DFT results

[r2SCAN] Al₄C₅Ti₂ (0001) surface (space group R3̄m, rhombohedral): specific surface energy = 1.12 J m⁻²